PBEsol with a finer k-mesh on r2SCAN+rVV10 geometries gives a short-circuited Ni(111)/Hf$_{0.5}$Zr$_{0.5}$O$_2$(001)/Ni(111) capacitor with a polar Pca2_1 film (idealized single-domain stack with sharp interfaces, ordered alloy film of 8 cation planes, its in-plane lattice imposed on cubic close-packed Ni, polarization taken as the change from cubic fluorite) (remark: the same calculation in HSE06 missed its lab check) a Schottky barrier for electrons Φ$_{Bn}$ (P away from the contact) of 1.60 eV, an electron Schottky barrier height with polarization pointing toward the interface of 2.26 eV, a Schottky barrier for holes Φ$_{Bp}$ (P away from the contact) of 2.46 eV and an E$_F$ − E$_V$ at the interface that the polarisation points towards of 1.79 eV.
r2SCAN+rVV10 predicts that Ti(NMe2)4 adsorbed on Ge(100)-(2×1), with one OH and one H on each dimer, and every OH on the same side of the row (adsorbed without dissociation, 0.78/nm²) (remark: at best metastable, as a reacted form is lower in r2SCAN+rVV10) has a Bader charge on the adsorbate (net, positive for electron loss) of 0.19 e and an adsorption-induced vacuum level shift of -0.51 eV.